| crystal | system | theory | remark | surface stress f along the 5.04 Å cell axis (f > 0 for tension) [N/m] | in-plane surface stress normal to the 5.04 Å lattice vector (positive = tensile) [N/m] | magnitude of the surface shear stress along the 5.04 Å cell edge [N/m] |
|---|---|---|---|---|---|---|
| a free-standing (112) film of 8 cation layers cut from tetragonal (P42/nmc) HfO2 | indexed on a 3.6 × 3.6 × 5.2 Å cell, with 1 × (O replaced by NH) on each face per 36 Å² cell | r2SCAN+rVV10 | not checked against measurements; it may have no barrier to the lower form; only metastable | -2.75 | 8.38 | 0.17 |